At the rMS-RPBEl level, RhGaS [Pmn21] (-2% uniaxial strain along [010]) shows an E$_{strain}$ of 4.102 meV atom⁻¹ and a uniaxial stress σ (positive in tension) of -3.838 GPa. At the MGGAC level, CsK$_2$I$_3$ (cesium potassium iodide) [P$\bar{3}$m1, #164] shows a hole effective mass (harmonic mean over directions) of 1.519 mₑ. According to DFT (r2SCAN), Ca$_3$SSe$_2$ [Immm, #71] has a highest zone-center phonon frequency of the computed cell of 264.9 cm-1. According to hybrid DFT (HSE06), Cu$_2$K$_6$IBr$_3$ [C2, #5] (remark: without LO-TO splitting) has a highest-frequency Γ mode without LO–TO splitting of 127 cm-1.